DFT results

According to HSE06, a (100)-oriented surface of orthorhombic CsAlCl4 (Pnma) (t_film = 17.5 Å) has a computed smallest valence-to-conduction band gap at the same k-point of 6.628 eV. According to GW (G0W0 from r2SCAN), LiSnBr3 (R3c) has a computed smallest valence-to-conduction band gap at the same k-point of 4.208 eV. According to PBEsol, a (010)-oriented surface of orthorhombic Mg2SiO4 (Fddd) (t_film = 7.0 Å) has a computed smallest valence-to-conduction band gap at the same k-point of 3.383 eV. Experiment gives bulk Mg2SiO4 (forsterite, Pnma) a band gap of 7.8 eV. According to HISS, the (010) surface of Cd3HgO4 (Pmn21) (12.7 Å film) has a computed smallest valence-to-conduction band gap at the same k-point of 1.602 eV. According to HSE06, a (010)-oriented surface of monoclinic PbCd2ZnSe4 (Cm) (t_film = 10.6 Å) has a computed smallest valence-to-conduction band gap at the same k-point of 1.825 eV. According to HSE06+D3(BJ), Sn4PtS10 (C2/m) (remark: doubtful: differences from other cells or methods may come from unequal k-meshes, smearings or other settings) has a computed smallest valence-to-conduction band gap at the same k-point of 2.338 eV. At the GW (G0W0 from PBE) level, a (110)-oriented surface of alpha-Li2O (t_film = 14.6 Å) (remark: doubtful) shows a computed smallest valence-to-conduction band gap at the same k-point of 5.805 eV. According to optPBE-vdW, the (001) surface of ScIrO4 (P21/c) (3.5 Å film) has a computed smallest valence-to-conduction band gap at the same k-point of 0.491 eV. According to HSE06, Cd4S3Te (Cm) has a computed smallest valence-to-conduction band gap at the same k-point of 1.284 eV. According to AM05, a (100)-oriented surface of tetragonal Na2LiPSe4 (I-4) (t_film = 3.6 Å) has a computed smallest valence-to-conduction band gap at the same k-point of 2.332 eV. According to N12-SX, the (10-11) surface of Nb2O3 (R-3) (12.5 Å film) has a computed smallest valence-to-conduction band gap at the same k-point of 1.130 eV. According to PBEsol+D3(BJ), cubic Rb2SiF6 (Fm-3m) has a computed smallest valence-to-conduction band gap at the same k-point of 7.306 eV.